Calculated properties

[DLPNO-CCSD(T)/CBS//B3LYP-D4 plus ωB97M-V/SMD solvation] the aqueous cleavage of the Si-Br bond of Si(SiH3)3-Br (a cluster model of silicon after a halogen's etch) by OH⁻, 1 further explicit water, etchant at 1 mol/L, direct path with no adduct (remark: this method missed its lab check; the change with temperature is unreliable; rough, as its top isn't a saddle; with so few waters the barrier may be far off): log10 of the pseudo-first-order Eyring rate constant per bond in s⁻¹ at 80 °C and 1 mol/L etchant = 6.9
[PBE0-D3(BJ)/SMD//B3LYP-D4] aqueous scission of the Si-Si bond in SiH(OH)-Si by HF₂⁻ together with NH₄⁺ on the edge of a 10-atom silicon cage terminated with H, a cluster model of Si (100), 3 additional explicit water molecules, 1 M preassociated etchant, associative pathway (remark: this method missed its lab check; the change with temperature is unreliable): log10 of the Eyring rate constant per bond (s⁻¹) at 80 °C and 1 M preassociated etchant = 1.4
[r²SCAN-D4/SMD//B3LYP-D4] wet-etch step in which HCl in water breaks the Al-O bond of the Al₂O₃ cluster model AlCl₂(H₂O)-OAl(OH)₂(H₂O), 3 additional explicit water molecules, 1 M preassociated etchant, incoming ligand binds to the metal first (remark: this method missed its lab check; the change with temperature is unreliable; the metal has fewer neighbors than in many solids, so may react far more easily than its film; the metal may hold too few waters; ωB97M-V's barriers on metals are below measured ones; forms with a further bridge, which can be much lower, were left out): log10 of the Eyring rate constant per bond (s⁻¹) at 80 °C and 1 M preassociated etchant = 3.0
[r²SCAN-D4/SMD//B3LYP-D4] Si(CH₂CH₂CF₃)(OH)₂-OSiH₃ + H₃PO₄ Si-O bond-cleavage step in water, on a cluster model of a low-κ film or silane monolayer, extra explicit waters: 3, etchant: 1 M, mechanism: associative (remark: this method missed its lab check; the change with temperature is unreliable; a lower path may exist): log10 of the pseudo-first-order Eyring rate constant per bond in s⁻¹ at 80 °C and 1 mol/L etchant = 0.3, log10 of the pseudo-first-order Eyring rate constant per bond in s⁻¹ at 160 °C and 1 mol/L etchant = 0.6
[ωB97M-V/C-PCM//B3LYP-D4] the aqueous cleavage of the Hf-O bond of Hf(OSiH3)2(OH)-OSiH3 (a cluster model of a silicate of Hf) by HCl, 3 further explicit waters, etchant at 1 mol/L, its parts already together, a path on which the metal first binds the new group (remark: this method missed its lab check; the change with temperature is unreliable; the metal has fewer neighbors than in many solids, so may react far more easily than its film; the metal may hold too few waters; ωB97M-V's barriers on metals are below measured ones; forms with a further bridge, which can be much lower, were left out): log10 of the Eyring rate constant per bond (s⁻¹) at 80 °C and 1 M preassociated etchant = 3.7
[PBE0-D3(BJ)/SMD//B3LYP-D4] aqueous cleavage of the Si-N bond of Si(OSi(OH)3)(OH)2-NHSiH3 (a cluster model of nitride with silica on it) by F⁻ with NH4⁺, 3 additional explicit water molecules, 1 M preassociated etchant, associative pathway (remark: this method missed its lab check; the change with temperature is unreliable; ωB97M-V's Si-N barriers are far below those from measured etch rates): log10 of the Eyring rate constant per bond (s⁻¹) at 80 °C and 1 M preassociated etchant = 4.8
[PBE0-D3(BJ)/SMD//B3LYP-D4] wet-etch step in which HCl in water breaks the In-N bond of the InN cluster model InCl₂(H₂O)-NHIn(OH)₂(H₂O), 3 additional explicit water molecules, 1 M preassociated etchant, incoming ligand binds to the metal first (remark: this method missed its lab check; the change with temperature is unreliable; the metal has fewer neighbors than in many solids, so may react far more easily than its film; the metal may hold too few waters; ωB97M-V's barriers on metals are below measured ones; forms with a further bridge, which can be much lower, were left out): log10 of the Eyring rate constant per bond (s⁻¹) at 80 °C and 1 M preassociated etchant = 3.8
[ωB97M-V/C-PCM//B3LYP-D4] aqueous scission of the Si-Si bond in SiF₂-Si by HF₂⁻ together with NH₄⁺ on the edge of a 10-atom silicon cage terminated with H, a cluster model of Si (100), 3 additional explicit water molecules, 1 M preassociated etchant, associative pathway (remark: this method missed its lab check; the change with temperature is unreliable): log10 of the Eyring rate constant per bond (s⁻¹) at 80 °C and 1 M preassociated etchant = 3.2
[ωB97M-V/C-PCM//B3LYP-D4] the aqueous cleavage of the Si-N bond of Si(NH2)F2-N(SiH3)2 (a cluster model of silicon nitride) by water (helped by NH3), 3 further explicit waters, etchant at 1 mol/L, associative path (remark: this method missed its lab check; the change with temperature is unreliable; ωB97M-V's Si-N barriers are far below those from measured etch rates): log10 of the pseudo-first-order Eyring rate constant per bond in s⁻¹ at 80 °C and 1 mol/L etchant = 5.3
[PBE0-D3(BJ)/SMD//B3LYP-D4] wet-etch step in which HCl in water breaks the In-O bond of the In₂O₃ cluster model In(OH)F(H₂O)-OIn(OH)₂(H₂O), 3 additional explicit water molecules, 1 M preassociated etchant, incoming ligand binds to the metal first (remark: this method missed its lab check; the change with temperature is unreliable; the metal has fewer neighbors than in many solids, so may react far more easily than its film; the metal may hold too few waters; ωB97M-V's barriers on metals are below measured ones; forms with a further bridge, which can be much lower, were left out): log10 of the Eyring rate constant per bond (s⁻¹) at 80 °C and 1 M preassociated etchant = 7.9
[ωB97M-V/C-PCM//B3LYP-D4] aqueous acid attack by H₃O⁺ on cluster-modeled SnO₂ (Sn(OH)₃-OSn(OH)₃) with hydrolytic Sn-O bond rupture, 2 more waters included explicitly, 1 mol dm⁻³ etchant, proceeds by hydrolysis (remark: this method missed its lab check; the change with temperature is unreliable; rough, as its top isn't a saddle; the metal has fewer neighbors than in many solids, so may react far more easily than its film; the metal may hold too few waters; ωB97M-V's barriers on metals are below measured ones; forms with a further bridge, which can be much lower, were left out): log10 of the pseudo-first-order Eyring rate constant per bond in s⁻¹ at 80 °C and 1 mol/L etchant = 3.5, log10 of the pseudo-first-order Eyring rate constant per bond in s⁻¹ at 160 °C and 1 mol/L etchant = 5.1
[r²SCAN-D4/SMD//B3LYP-D4] the aqueous cleavage of the Si-O bond of SiF3-OSiH3 (a cluster model of SiO2) by water, 6 further explicit waters, in pure water, associative path (remark: this method missed its lab check; the change with temperature is unreliable; rough, as its top isn't a saddle): log10(k_Eyring/s⁻¹) per bond at 80 °C in pure water = 8.5, log10(k_Eyring/s⁻¹) per bond at 160 °C in pure water = 7.9
[LC-ωPBE-D3(BJ)/SMD//B3LYP-D4] the aqueous cleavage of the Si-Cl bond of Si(SiH3)3-Cl (a cluster model of silicon after a halogen's etch) by water, 6 further explicit waters, in pure water, direct path with no adduct (remark: this method missed its lab check; the change with temperature is unreliable): log10(k_Eyring/s⁻¹) per bond at 80 °C in pure water = 6.9, log10(k_Eyring/s⁻¹) per bond at 160 °C in pure water = 6.4
[ωB97M-V/C-PCM//B3LYP-D4] HF₂⁻-induced splitting of YCl₂(H₂O)-OY(OH)₂(H₂O) (Y₂O₃ model cluster) at its Y–O bond under aqueous conditions, with 3 extra explicit water molecules and 1 M etchant, route where the new group first attaches to the metal (remark: this method missed its lab check; the change with temperature is unreliable; the metal has fewer neighbors than in many solids, so may react far more easily than its film; the metal may hold too few waters; ωB97M-V's barriers on metals are below measured ones; forms with a further bridge, which can be much lower, were left out): log10 of the pseudo-first-order Eyring rate constant per bond in s⁻¹ at 80 °C and 1 mol/L etchant = 3.5
[LC-ωPBE-D3(BJ)/SMD//B3LYP-D4] wet-chemical Ge-Si bond oxidation in SiGe (GeH(SiH₃)₂-SiH₃ cluster) by aqueous H₂O₂ containing NH₃, 1 mol dm⁻³ preassociated etchant, 3 further water molecules treated explicitly, oxidation in more than one elementary step (remark: this method missed its lab check; the change with temperature is unreliable; ωB97M-V's barriers for Ge and SiGe are far above those from measured etch rates): log10 of the Eyring rate constant per bond (s⁻¹) at 80 °C and 1 M preassociated etchant = -4.3
[ωB97M-V/SMD//B3LYP-D4] oxidation of the Ge–Ge bond in the Ge model cluster Ge(GeH₃)₃-GeH₃ by aqueous H₂O₂, extra explicit H2O: 3, etchant: 1 mol/L, mechanism: one-step oxidation (remark: this method missed its lab check; the change with temperature is unreliable; ωB97M-V's barriers for Ge and SiGe are far above those from measured etch rates): log10 of the pseudo-first-order Eyring rate constant per bond in s⁻¹ at 80 °C and 1 mol/L etchant = -14.5
[ωB97M-V/C-PCM//B3LYP-D4] aqueous-phase B–O bond breaking in the B(OH)F-OSi(OH)₃ borosilicate-glass cluster model by anionic OH⁻ with N(CH₃)₄⁺, 3 additional explicit water molecules, 1 M preassociated etchant, associative pathway (remark: this method missed its lab check; the change with temperature is unreliable): log10 of the Eyring rate constant per bond (s⁻¹) at 80 °C and 1 M preassociated etchant = 3.7
[ωB97M-V/C-PCM//B3LYP-D4] the aqueous cleavage of the Si-C bond of SiF3-CH2Cl (a cluster model of a low-k film, as made or after a plasma) by water, 3 further explicit waters, in pure water, associative path (remark: this method missed its lab check; the change with temperature is unreliable): log10(k_Eyring/s⁻¹) per bond at 80 °C in pure water = -9.2, log10(k_Eyring/s⁻¹) per bond at 160 °C in pure water = -6.7
[LC-ωPBE-D3(BJ)/SMD//B3LYP-D4] Si–O scission in SiO₂ by F⁻(aq) with NH₄⁺(aq) (cluster model: Si(OSiH₃)₃-OH), 3 additional explicit water molecules, 1 M preassociated etchant, associative pathway (remark: this method missed its lab check; the change with temperature is unreliable): log10 of the Eyring rate constant per bond (s⁻¹) at 80 °C and 1 M preassociated etchant = 1.3
[LC-ωPBE-D3(BJ)/SMD//B3LYP-D4] oxidation of the Ge-Si bond of GeH₂(OH)-SiH₃, a molecular model of SiGe, by CH₃C(O)OOH with HF in aqueous solution, 1 mol dm⁻³ preassociated etchant, 3 further water molecules treated explicitly, oxidation in more than one elementary step (remark: this method missed its lab check; the change with temperature is unreliable; ωB97M-V's barriers for Ge and SiGe are far above those from measured etch rates): log10 of the Eyring rate constant per bond (s⁻¹) at 80 °C and 1 M preassociated etchant = -4.4
[PBE0-D3(BJ)/SMD//B3LYP-D4] aqueous cleavage of the Si-Si bond of SiF-Si at a corner of a ten-atom cage cut from silicon and capped with H, as on a (111) face (a cluster model of silicon) by F⁻ with NH4⁺, 3 additional explicit water molecules, 1 M preassociated etchant, associative pathway (remark: this method missed its lab check; the change with temperature is unreliable; B3LYP-D4 and ωB97M-V disagree, so the saddle may be misplaced): log10 of the Eyring rate constant per bond (s⁻¹) at 80 °C and 1 M preassociated etchant = -2.6
[LC-ωPBE-D3(BJ)/SMD//B3LYP-D4] cleavage of the Si–N bond of the silicon nitride cluster model SiF₃-NHSiH₃ by HF in aqueous solution, no added explicit waters, c(etchant) = 1 mol dm⁻³, via an associative pathway (remark: this method missed its lab check; the change with temperature is unreliable; ωB97M-V's Si-N barriers are far below those from measured etch rates): log10 of the pseudo-first-order Eyring rate constant per bond in s⁻¹ at 80 °C and 1 mol/L etchant = 0.0
[PBE0-D3(BJ)/SMD//B3LYP-D4] aqueous-phase attack of the OH⁻ ion that cleaves the Si–N bond of Si(OH)₃-NHSi(NH₂)₃ (a cluster representing silicon nitride), extra explicit waters: 3, etchant: 1 M, mechanism: associative (remark: this method missed its lab check; the change with temperature is unreliable; ωB97M-V's Si-N barriers are far below those from measured etch rates): log10 of the pseudo-first-order Eyring rate constant per bond in s⁻¹ at 80 °C and 1 mol/L etchant = 3.1
[r²SCAN-D4/SMD//B3LYP-D4] Y-O bond-breaking reaction in aqueous etching of Y silicate by the F⁻ ion (cluster model Y(OH)₂(H₂O)-OSi(OH)₃), with 3 extra explicit water molecules and 1 M etchant, route where the new group first attaches to the metal (remark: this method missed its lab check; the metal has fewer neighbors than in many solids, so may react far more easily than its film; the metal may hold too few waters; ωB97M-V's barriers on metals are below measured ones; forms with a further bridge, which can be much lower, were left out): log10 of the pseudo-first-order Eyring rate constant per bond in s⁻¹ at 25 °C and 1 mol/L etchant = 7.9
[LC-ωPBE-D3(BJ)/SMD//B3LYP-D4] aqueous-phase rupture of the Si–O linkage by the HF/H₃O⁺ pair in aluminum silicate modeled as the cluster SiF₃-OAl(OH)₂(H₂O), 3 additional explicit water molecules, 1 M preassociated etchant, associative pathway (remark: this method missed its lab check; the change with temperature is unreliable; the metal has fewer neighbors than in many solids, so may react far more easily than its film; the metal may hold too few waters; forms with a further bridge, which can be much lower, were left out): log10 of the Eyring rate constant per bond (s⁻¹) at 80 °C and 1 M preassociated etchant = 5.4
[ωB97M-V/C-PCM//B3LYP-D4] oxidation of the germanium model compound GeH₂(OH)–GeH₃ at its Ge–Ge bond by the ClO⁻ anion in water, 1 M etchant, +3 explicit H2O, multi-step oxidation (remark: this method missed its lab check; the change with temperature is unreliable; only the oxidant's O transfer was searched, and its Cl transfer may be much faster; ωB97M-V's barriers for Ge and SiGe are far above those from measured etch rates): log10 of the pseudo-first-order Eyring rate constant per bond in s⁻¹ at 80 °C and 1 mol/L etchant = -1.1
[ωB97M-V/C-PCM//B3LYP-D4] the aqueous cleavage of the Si-H bond of Si(OSiH3)2(SiH3)-H (a cluster model of silicon's native oxide) by NH2O⁻, 3 further explicit waters, etchant at 1 mol/L, associative path (remark: this method missed its lab check; the change with temperature is unreliable): log10 of the pseudo-first-order Eyring rate constant per bond in s⁻¹ at 80 °C and 1 mol/L etchant = 5.1
[r²SCAN-D4/SMD//B3LYP-D4] aqueous cleavage of the Si-O bond of Si(OH)-O at a corner of the cube Si8O12, whose other corners bear H (a cluster model of SiO2) by HF with H3O⁺, 3 additional explicit water molecules, 1 M preassociated etchant, associative pathway (remark: this method missed its lab check; the change with temperature is unreliable): log10 of the Eyring rate constant per bond (s⁻¹) at 80 °C and 1 M preassociated etchant = 0.4
[LC-ωPBE-D3(BJ)/SMD//B3LYP-D4] HF₂⁻-induced splitting of WO₂(OH)-OWO₂OH (WO₃ model cluster) at its W–O bond under aqueous conditions, with 4 extra explicit water molecules and 1 M etchant, route where the new group first attaches to the metal (remark: this method missed its lab check; the change with temperature is unreliable; the metal has fewer neighbors than in many solids, so may react far more easily than its film; the metal may hold too few waters; ωB97M-V's barriers on metals are below measured ones; forms with a further bridge, which can be much lower, were left out): log10 of the pseudo-first-order Eyring rate constant per bond in s⁻¹ at 80 °C and 1 mol/L etchant = 5.1
[r²SCAN-D4/SMD//B3LYP-D4] Si–Si oxidation by HO₂⁻(aq) in silicon modeled as the Si(OH)₃-SiH₂SiH₃ cluster, 1 M etchant, +3 explicit H2O, multi-step oxidation (remark: this method missed its lab check; the change with temperature is unreliable): log10 of the pseudo-first-order Eyring rate constant per bond in s⁻¹ at 80 °C and 1 mol/L etchant = 7.6
[r²SCAN-D4/SMD//B3LYP-D4] aqueous cleavage of the Si-O bond of SiF-O at a corner of the cube Si8O12, whose other corners bear H (a cluster model of SiO2) by water, associative reaction in pure water with 3 more waters included explicitly (remark: this method missed its lab check; the change with temperature is unreliable): log10(k_Eyring/s⁻¹) per bond at 80 °C in pure water = 3.0
[LC-ωPBE-D3(BJ)/SMD//B3LYP-D4] aqueous acid attack by H₃O⁺ on cluster-modeled AlN (AlCl₂(H₂O)-NHAl(OH)₂(H₂O)) with hydrolytic Al-N bond rupture, 3 more waters included explicitly, 1 mol dm⁻³ etchant, proceeds by hydrolysis (remark: this method missed its lab check; the change with temperature is unreliable; the metal has fewer neighbors than in many solids, so may react far more easily than its film; the metal may hold too few waters; ωB97M-V's barriers on metals are below measured ones; forms with a further bridge, which can be much lower, were left out): log10 of the pseudo-first-order Eyring rate constant per bond in s⁻¹ at 80 °C and 1 mol/L etchant = 5.8, log10 of the pseudo-first-order Eyring rate constant per bond in s⁻¹ at 160 °C and 1 mol/L etchant = 5.7